LAK on r2SCAN geometries run on amorphous InGaZnO4 (cooled at 3 K/ps), Zn atom (bonded to 4 O at 1.91 to 2.10 Å), defect-free, quenched sample 5 (remark: such values missed their lab check; a learned potential made the glass) finished: ⁶⁷Zn C_Q = -24.8 MHz